r²SCAN run on hexagonal molybdenum phosphide (MoP) (P-6m2, #187), N in an interstitial position, p(NH3) = p(H2) = 1 bar, assuming no compound formation (remark: not checked against measurements) finished: log10 of the nitrogen solubility (atoms per host atom) at 100 °C = -41.9, log10 of the nitrogen solubility (atoms per host atom) at 400 °C = -22.8, log10 of the nitrogen solubility (atoms per host atom) at 800 °C = -13.8
r²SCAN run on hexagonal osmium (Os) (P6_3/mmc, #194), N at a vacancy trap site, equilibrium vacancies, 1 bar NH3 + 1 bar H2, compound formation excluded (remark: not checked against measurements) finished: log10 of the nitrogen solubility (atoms per host atom) at 100 °C = -67.0, log10 of the nitrogen solubility (atoms per host atom) at 400 °C = -36.5, log10 of the nitrogen solubility (atoms per host atom) at 800 °C = -22.1